| formula | symmetry | system | functional | remark | result |
|---|---|---|---|---|---|
| amorphous HfO2 | - | reaction Hf-O + HF → Hf-F + H-O of one molecule with one Hf-O bond, at one 2.08 Å bond picked for a low transition state, with the attacked Hf bonded to 6 O, and the leaving O to 3 Hf at angles of 106° and 147° to the bond, in the product | r2SCAN+rVV10 | a learned potential made the glass; other bonds change too; the molecule falls apart with no barrier; the attacked bond doesn't fully break | Hf(attacked)–O(leaving) distance 2.24 Å; Hf(attacked)–F(molecule) distance 2.04 Å; distance of the transferred hydrogen atom from the molecule's fluorine atom 3.75 Å; O···H distance (leaving atom to transferred atom) 0.99 Å |
| amorphous InGaZnO4 (cooled at 3 K/ps) | - | O atom (bonded to 2 In and 1 Zn; 2.96 Å from the defect) at an O vacancy (charge +2; the missing O was bonded to 1 In and 2 Ga; nearest metals Ga at 2.4 Å, Zn at 2.7 Å, Ga at 2.7 Å, In at 2.8 Å and Zn at 2.8 Å) | r²SCAN | such values missed their lab check; a learned potential made the glass | C_Q(¹⁷O) 5.89 MHz; EFG tensor asymmetry 0.36 |
| atomic hydrogen overlayer on the ruthenium (10$\bar{1}$5) surface | - | supercell area of 1.35 nm² | optB88-vdW//rev-vdW-DF2 | - | mean reaction energy per adsorbate for forming the adlayer from H$_{2}$(g), at 17.7 nm⁻² -0.44 eV; mean reaction energy per adsorbate for forming the adlayer from H$_{2}$(g), at 20.7 nm⁻² -0.39 eV; mean reaction energy per adsorbate for forming the adlayer from H$_{2}$(g), at 23.6 nm⁻² -0.33 eV |
| monoclinic (P21/c) Hf0.75Zr0.25O2 with Sc on 6.25% of the cation sites and compensating vacancies on 1.56% of the O sites | - | stress-free, one quasi-random Hf23Zr7Sc2O63 cell | r²SCAN | not checked against measurements | mean electronic dielectric constant 4.58 |
| amorphous oxide with a metal composition of In:Ga:Zn = 2:2:1 | - | O atom (bonded to 1 In, 1 Ga and 1 Zn; 3.18 Å from the defect) at interstitial H (charge +1; as a hydroxyl; nearest metals Ga at 2.5 Å, Zn at 2.6 Å, In at 2.8 Å, In at 2.8 Å and In at 3.0 Å) | LAK on r2SCAN geometries | such values missed their lab check; a learned potential made the glass | C_Q(¹⁷O) 4.18 MHz |
| the gas-phase dissociative electron attachment e⁻ + C2H5Br → CH2Br⁻ + CH3 | - | parent molecule: bromoethane | r2SCAN-D4//ωB97X-D3(BJ) | not checked against measurements | thermochemical onset at 0 K 2.75 eV |
| SiO2 on Si(001) under 1.5% biaxial compression | - | O atom (bonded to 2 Si at 1.62 Å with an angle of 158°; 5.6 Å into the amorphous SiO2 from the interface) in a stack | PBEsol ΔSCF on HSE06 geometries | atoms' shifts narrowly missed their lab check; one small model of the interface | O 1s BE shift (reference: mean peak position inside the amorphous SiO$_{2}$ film) 0.00 eV; O 1s XPS shift (initial-state part, referenced to the average peak position inside the amorphous SiO$_{2}$ film) 0.10 eV; core-hole screening contribution to the O 1s shift with respect to the average line in the interior of the amorphous SiO$_{2}$ -0.10 eV |
| the reaction N(CH3)3* → CH3N(CH2)CH3* + H* on Al-terminated Al3Ti(110) | - | - | harmonic transition-state theory on r2SCAN+rVV10//rev-vdW-DF2 | the same calculation in rev-vdW-DF2 missed its lab check on barriers; a lower minimum than the products' lies just after the saddle | log10(k$_{rev}$/s⁻¹) at 300 °C, per site at unit coverages 2.2 |
| clean Cu(111) | - | band of the C-C stretch of CH bonded to two C (mixed with the bend of CH bonded to two C; the highest in wavenumber of 3 such; 2 modes per cell) at the reacting site after the step aniline → NHPh* + H* (aniline dissociates at a bond to H), 0.9 nm² surface cell | rev-vdW-DF2 | not checked against measurements; the product may have lower forms | infrared band strength per cell for out-of-plane polarisation 2.9 km/mol |
| the gas-phase dissociative ionization e⁻ + AlF2(NH2) → AlF2 + NH2⁺ + 2 e⁻ | - | - | ωB97M-V//ωB97X-D3(BJ) | not checked against measurements | thermochemical onset at 0 K 15.78 eV |
| tetragonal (P42/nmc) HfO$_{2}$:Gd with Gd at a cation-site fraction of 6.25% and compensating V_O at an O-site fraction of 1.56% | - | in-plane cell vectors of the polar phase's (001) plane scaled by +1% biaxial strain, own orientation of lowest energy, one special quasi-random Hf$_{30}$Gd$_{2}$O$_{63}$ cell | r2SCAN+rVV10 | the tetragonal cell is distorted, and is tetragonal only on average | volumetric mass density 10.061 g/cc; effective IR-active phonon frequency 332 cm^-1 |
| Rh$_{3}$YSi$_{2}$ | P6/mmm | structure optimized with r2SCAN | r2SCAN + Boltzmann transport with a constant relaxation time | this method missed its lab check on Hall coefficients for a constant mean free path; so anisotropic that a polycrystal's value can lie far from the mean | weak-field ordinary Hall coefficient at 295 K with the magnetic field along the a axis 1.11 ×10⁻¹⁰ m³/C; ordinary Hall coefficient R$_{0}$ in the low-field limit (T = 295 K, H ∥ c, negative for electrons) -7.12 ×10⁻¹⁰ m³/C; direction-averaged initial slope dρ_H/dB of the ordinary Hall resistivity at 295 K (negative if electron-like) -1.63 ×10⁻¹⁰ m³/C |
| silicon-I | - | iron at an interstitial site neighboring hydrogen at an interstitial site, charge 0, spin 3/2, about Cs symmetry, nucleus: Si with 3 Si at 2.36 to 2.42 Å and 1 Fe at 2.44 Å, 2.44 Å from the atom with the most spin | HSE | the isotropic part lacks core polarization | ²⁹Si isotropic hyperfine coupling constant -19.2 MHz; ²⁹Si anisotropic HFCC A$_{aniso}$ (A∥ = A$_{iso}$ + 2A_aniso) -4.54 MHz |
| bare monoclinic ZrO2(-111) | - | reaction Zr(tfac)* + Htfac(g) → Zr(tfac)2* + H* (on O) (tfac = trifluoroacetylacetonate) at a top Zr atom (originally bonded to 6 O), 1.33 nm² cell | RPBE//r2SCAN+rVV10 | not checked against measurements; a state may be metastable; crowded by its periodic images | reaction energy of the ligand uptake step 0.23 eV |
| 6-monolayer-thick WS$_{2}$ film with AbA/BcB/CaC/AbA/BcB/CaC stacking order | - | atomic planes listed from the bottom, A/B/C for anions and a/b/c for cations | HSE06-D3(BJ) on r2SCAN+rVV10 geometries | not checked against measurements | out-of-plane potential difference (top minus bottom, in vacuum) -245.2 mV; perpendicular 2D polarization P$_{⊥}$ (positive from bottom to top) -2.171 pC/m |
| adsorbed CHCH(C)O on Ir(211) | - | - | optB88-vdW//rev-vdW-DF2 | the same calculation in rev-vdW-DF2 missed its lab check | formation energy referenced to gas-phase CH$_{4}$, H$_{2}$O and H$_{2}$ 3.62 eV |
| bare RuAl(110) | - | Br atom (bonded to Ti, and to Ru of the surface; one of 4 alike) of intact adsorbed TiBr4, coverage 1.00 per nm² | r2SCAN ΔSCF on r2SCAN+rVV10 geometries | its lab check passed, but had no case like this; partly dissociated, with a bond stretched by over 18%; at best metastable, as a reacted form is lower | E$_{B}$(Br 3d5/2) (E$_{F}$ = 0, calibrated to one experimental line) 68.85 eV |
| a C vacancy near the interface of SiO2 on the polar faces of 4H-SiC | - | 3.8 Å into the 4H-SiC from interface 1, the Si face, (0001), of 4H-SiC against SiO2, at a site bonded to 4 Si | TASK | one site in one model; the same calculation in HSE06 missed its lab check | effective correlation energy U_eff at charge state +1 0.27 eV; effective correlation energy U_eff at charge state 0 0.83 eV; effective correlation energy U_eff at charge state -1 0.03 eV |
| single Ir atom on freestanding 1T-HfSe$_{2}$ monolayer with two Se vacancies at nearest sites on opposite faces | - | TS for passing through the sheet | r2SCAN+rVV10 | the spin state depends on the k-mesh | Hirshfeld magnetic moment of Ir 0.00 μB; total spin moment M$_{tot}$ 1 μB |
| monoclinic ZrO2 | P21/c | interstitial N, charge +3, atom: N with 2 O at 1.27 to 1.29 Å and 2 Zr at 2.46 to 2.70 Å, part of the defect | r²SCAN | - | QTAIM atomic charge of N in the ground state 0.54 e |
| In$_{2}$O$_{3}$ (amorphous) | - | O atom (neighbours In at 2.01 Å (which has 5 O), In at 2.06 Å (5 O), In at 2.12 Å (6 O); 2.94 Å from the defect) at an O vacancy (charge +2; the missing O was bonded to 4 In; nearest metals In at 2.5 Å, In at 2.6 Å, In at 2.6 Å, In at 2.8 Å and In at 3.3 Å) | r2SCAN with a full core hole | such values missed their lab check; a learned potential made the glass | O K-edge absorption onset shift relative to the same atom without the defect -0.07 eV; ΔE$_{centroid}$ (O K-edge XAS, relative to the same atom without the defect) 0.32 eV |
| gaseous IrO4 | - | name: iridium tetroxide | PBE0-D3(BJ)//ωB97X-D3(BJ) | not checked against measurements; the double hybrid and the other functionals disagree | vertical IE 10.39 eV |
| the gas-phase dissociative electron attachment e⁻ + As(SiH3) → As⁻ + SiH3 | - | - | ωB97M-V//ωB97X-D3(BJ) | not checked against measurements | thermochemical onset at 0 K 1.68 eV |
| gas-phase reaction PH2(tBu) + H2O → PH2(OH) + isobutane | - | - | ωB97M-V//PBE0-D3(BJ) | not checked against measurements | ΔrH(298 K) -7.6 kJ mol⁻¹; ΔG$_{rxn}$ at 298 K and 1 bar -12 kJ mol⁻¹; ΔG$_{rxn}$ at 500 K and 1 bar -14 kJ mol⁻¹; ΔG$_{rxn}$ at 700 K and 1 bar -15 kJ mol⁻¹ |